Computed values

monoclinic Cu3PSe3S [Cm], (110) surface, half a plane of Cu termination above Se, Cu and S, from the bulk band edges; HSE06; electron affinity χ 3.9 eV
hexagonal Na2OsO4 [P-62m], (21-30) surface, O termination above Na (out of NaOs), O, O (out of NaO2), NaOs and O, from the bulk band edges; r2SCAN; electron affinity χ 4.1 eV
RbVO3 [Pbcm], (010) surface, ending in O over Rb, from the bulk band edges; HSE06; electron affinity χ 2.8 eV
monoclinic palladium diphosphide [C2/c], (110) surface, Pd termination above P, from the bulk band edges; HSE06; electron affinity χ 3.8 eV
Y2Ru2O7 [Fd-3m], (110) surface, ending in half a plane of YRu over 2 O, from the bulk band edges; r2SCAN; electron affinity χ 4.2 eV
scheelite-type sodium perrhenate, (101) surface, O termination above O, Re and O, from the bulk band edges; HSE06; electron affinity χ 5.0 eV
lecontite (NH4NaSO4·2H2O), (101) surface, H (out of H5NaO2) termination above H (out of HO), N, H, H2O, O (out of HO), H4NaO2 (out of H5NaO2) and O, from the bulk band edges; r²SCAN+rVV10; electron affinity χ 0.6 eV
monoclinic cesium tetraiodomercurate [P21/m], (010) surface, I termination above Cs2HgI2, from the bulk band edges; r²SCAN+rVV10; electron affinity χ 3.8 eV
cubic ThNiSn [F-43m], (100) surface, half a plane of Ni termination above ThSn, from the bulk band edges; HSE06; electron affinity χ 3.7 eV
tetragonal ordered Mg0.75Cd0.25Te [P-4m2], (100) surface, MgCdTe2 termination above Mg2Te2, from the bulk band edges; r²SCAN+rVV10; electron affinity χ 3.5 eV
Sc2Te3 [C2/m], (131) surface, ending in Sc2Te3 over Sc2Te3, from the bulk band edges; r²SCAN+rVV10; electron affinity χ 4.7 eV
orthorhombic Ba4GeSiS8 [Pmc21], (100) surface, S termination above Ba2GeS2, from the bulk band edges; HSE06; electron affinity χ 2.7 eV